{"compound": "NaGdTi2O6 (sodium gadolinium titanium oxide)", "space_group": "#26", "method": "r2SCAN+U", "bulk modulus B [GPa]": 163}
{"compound": "V2B", "space_group": "I4/mcm", "method": "r²SCAN", "D_calc [g/cm^3]": 5.99, "energy relative to competing phases [meV/atom]": 54, "cohesion energy [eV per atom]": 5.76, "DOS at the Fermi level [per eV per atom]": 0.58}
{"compound": "VO2(M)", "method": "PBEsol+U", "electronic part of the relative permittivity (ε_el)": 11.05, "lowest zone-center optical phonon frequency [cm^-1]": -85, "frequency of the highest optical mode at the Γ point (LO–TO splitting included) [cm^-1]": 801, "experiment": "electronic permittivity = 9.7"}
{"compound": "PrZn5", "space_group": "P6/mmm", "system": "gap: HSE06", "method": "Meep, on r2SCAN", "mask-induced best-focus difference between two pitches [nm]": 17.6, "dense-line contrast of the mask [%]": 93.1}
{"compound": "Ba3Pt2O7 (barium platinum oxide)", "space_group": "#9", "method": "HSE", "calculated VBM–CBM gap [eV]": 0.66}
{"compound": "Li2GeO3", "space_group": "#15", "method": "HSE", "net magnetization [μ_B/atom]": 0.00}
{"compound": "LaNi4P3 (lanthanum nickel phosphide)", "space_group": "#123", "method": "r²SCAN", "electrical resistivity due to phonon scattering at 300 K along the least resistive direction [micro-ohm cm]": 33.74}
{"compound": "Ti2GeC MAX phase", "space_group": "#194", "method": "fully quasi-harmonic phonons in HSE06 (with r2SCAN's k-mesh correction)", "average linear thermal expansion coefficient at 300 K (HSE06, full QHA) [ppm/°C]": 8.0, "experiment": "linear thermal expansion coefficient = 10.3 10⁻⁶/K (211 MAX phase, along a, high-temperature diffraction)"}
{"compound": "As5Se8", "space_group": "F-43m", "method": "r2SCAN+rVV10", "net magnetization [μ_B/atom]": 0.00}
{"compound": "La4ZnTe3 (lanthanum zinc telluride)", "space_group": "#65", "system": "(201) surface", "method": "r²SCAN", "surface energy γ [J/m2]": 0.52}
{"compound": "AgZn2InSe4 (silver zinc indium selenide)", "space_group": "#31", "method": "HSE", "calculated VBM–CBM gap [eV]": 1.60}
{"compound": "Cd2Nb2O7 (cadmium niobium oxide)", "space_group": "#227", "method": "r²SCAN", "net magnetization [μ_B/atom]": 0.00}